Computed values

1. Mg2Ge2PBi2As (C2): sX-LDA (remark: doubtful: it includes the strain energy of another functional's geometry) energy of mixing from Mg2Ge2PAs3 and Mg2Ge2PBi3 in the C2 structure 42.72 meV/atom